{"formula": "Ca2CdO2Cl2", "sg": "C2/m", "xc": "HSE06, with r2SCAN's spin-orbit correction", "calculated photodiode Eg [eV]": 4.86}
{"formula": "CsZnInAs2", "sg": "I-4m2, #119", "xc": "HSE06, with r2SCAN's spin-orbit correction", "calculated photodiode Eg [eV]": 0.64}
{"formula": "LiZrPdIn", "sg": "F-43m, #216", "case": "wavelength: 850, thickness: 800, diameter: 10, bias: 2.8, gap: HSE06, bands: hse06", "xc": "HSE06, with r2SCAN's spin-orbit correction", "calculated photodiode Eg [eV]": 0.83}
{"formula": "ordered La2Sn1.5Ge0.5O7", "sg": "R-3m, #166", "case": "wavelength: 193, thickness: 1200, diameter: 40, bias: 3, gap: HSE06, bands: semilocal", "xc": "HSE06, with r2SCAN's spin-orbit correction", "calculated photodiode Eg [eV]": 4.29}
{"formula": "In2Al3BiSb4", "sg": "R3m, #160", "case": "wavelength: 940, thickness: 800, diameter: 10, bias: 2.8, gap: HSE06, bands: hse06", "xc": "HSE06, with r2SCAN's spin-orbit correction", "calculated photodiode Eg [eV]": 0.71}
{"formula": "PbSn9O20", "sg": "P2/m, #10", "case": "wavelength: 355, thickness: 2000, diameter: 50, bias: 3, gap: HSE06, bands: semilocal", "xc": "HSE06, with r2SCAN's spin-orbit correction", "calculated photodiode Eg [eV]": 2.48}
{"formula": "NaSbTeO6", "sg": "P321, #150", "case": "wavelength: 248, thickness: 2000, diameter: 80, bias: 5, gap: HSE06, bands: semilocal", "xc": "HSE06, with r2SCAN's spin-orbit correction", "calculated photodiode Eg [eV]": 3.41}
{"formula": "Y3ONS2", "sg": "C2/m, #12", "xc": "HSE06, with r2SCAN's spin-orbit correction", "calculated photodiode Eg [eV]": 3.26}
{"formula": "MgSnSbAs", "sg": "I212121, #24", "case": "wavelength: 850, thickness: 1000, diameter: 20, bias: 1, gap: HSE06, bands: hse06", "xc": "HSE06, with r2SCAN's spin-orbit correction", "calculated photodiode Eg [eV]": 0.75}
{"formula": "ordered ZnSe0.75S0.25", "sg": "P-43m, #215", "case": "wavelength: 405, thickness: 500, diameter: 20, bias: 1.2, gap: HSE06, bands: semilocal", "xc": "HSE06, with r2SCAN's spin-orbit correction", "calculated photodiode Eg [eV]": 2.54}
{"formula": "Zn6Ge5SiAs12", "sg": "C2", "xc": "HSE06, with r2SCAN's spin-orbit correction", "calculated photodiode Eg [eV]": 1.12}
{"formula": "ordered In0.5Ga0.5As0.25P0.75", "sg": "C2, #5", "case": "wavelength: 670, thickness: 2000, diameter: 20, bias: 3, gap: HSE06, bands: semilocal, shift: 0.12", "xc": "HSE06, with r2SCAN's spin-orbit correction and a shift set by hand", "remark": "with an input set by hand", "calculated photodiode Eg [eV]": 1.72}